DFT results

Calculations on TaPt (space group Cmcm, #63) ((010) in-plane biaxial strain of -1.5%) with r²SCAN yield a longest distance from Ta to its first shell of neighbours of 2.849 Å and a strain normal to the (010) plane of 1.351 %. With r²SCAN, we obtain for M-type LuTaO$_{4}$ (space group C2/c, #15) (under uniaxial strain of -0.5% in the [001] direction) a longest distance from Ta to its first shell of neighbours of 1.940 Å and a mean transverse strain of 0.153 %. Calculations on ordered TiTa$_{0.5}$Nb$_{0.5}$Cu$_{4}$ (space group C2/m, #12) ((010) in-plane biaxial strain of -2%) with r²SCAN yield a longest distance from Ta to its first shell of neighbours of 2.726 Å and a strain normal to the (010) plane of 1.409 %. With r²SCAN, we obtain for weberite-type La$_{3}$TaO$_{7}$ (space group Cmcm, #63) (under uniaxial strain of -1% in the [100] direction) a longest distance from Ta to its first shell of neighbours of 2.006 Å and a mean transverse strain of 0.398 %. With r²SCAN, we obtain for TaRh$_{2}$ (space group Cmcm, #63) ((010) in-plane biaxial strain of -3.6%) a longest distance from Ta to its first shell of neighbours of 3.128 Å and a strain normal to the (010) plane of 4.423 %. Calculations on Ta$_{4}$Au (space group Fmmm, #69) ((010) in-plane biaxial strain of -2%) with r²SCAN yield a longest distance from Ta to its first shell of neighbours of 3.363 Å and a strain normal to the (010) plane of 2.119 %. With r²SCAN, we obtain for gamma-TaNO ((001) in-plane biaxial strain of -1.6%) a longest distance from Ta to its first shell of neighbours of 2.288 Å and a strain normal to the (001) plane of 1.022 %. With r²SCAN, we obtain for Ta$_{2}$V$_{3}$ (space group Fmmm, #69) (pressurized to 4 GPa) a longest distance from Ta to its first shell of neighbours of 3.326 Å and a change in volume of -1.972 %. With r²SCAN, we obtain for ordered Ta$_{0.5}$Nb$_{0.5}$As$_{2}$ (space group Cm, #8) (under uniaxial strain of +1.5% in the [001] direction) a longest distance from Ta to its first shell of neighbours of 3.409 Å and a mean transverse strain of -0.298 %. Calculations on ordered SrTa$_{0.5}$Nb$_{0.5}$F$_{7}$ (space group Pm, #6) ((001) in-plane biaxial strain of +0.75%) with r²SCAN yield a longest distance from Ta to its first shell of neighbours of 2.012 Å and a strain normal to the (001) plane of -0.566 %.